Calculated properties

Formula; Space group; Case; Functional; Result
rhombohedral MgSnBi₂; R3m, rhombohedral; -; GGA-PBE; "mean density of states in a window of roughly ±0.2 eV centred on E_F 0.369 states/eV per atom; Fermi velocity averaged over the Fermi surface 6.688 10⁵ m/s"
monoclinic ordered Zr₀.₂₅Ti₀.₇₅Si; Pm, monoclinic; -2% uniaxial strain along [010]; GGA-PBE; V/N 16 A^3/atom
monoclinic ordered GeS₀.₅Se₀.₂₅Te₀.₂₅; Pm, monoclinic; +2% uniaxial strain along [100], other dimensions held; HSE06@PBE; calculated lowest direct bandgap 1.316 eV
hexagonal LaPd₂Ge₃; P6/mmm, hexagonal; -; r²SCAN; formation energy from the elements -0.6 eV atom⁻¹